Computed values

Q: What does HSE06 give for Ba2CsO10Ta3 (space group P4/mmm)?
A: The calculated band gap is 3.50 eV.

Task: estimate the r²SCAN result for Hf2Pd2GaBi (space group P-4m2).
Answer: calculated band gap 0.28 eV